DFT results

When NiGaGe in P4/nmm is calculated with MACE-MPA-0 (machine-learned potential) (remark: without LO-TO splitting), the highest Γ-point phonon frequency is 223 1/cm.
We ran SCAN on Ti4Ga3 in P6/mmm and found that its volume is 15.4 Å^3/atom.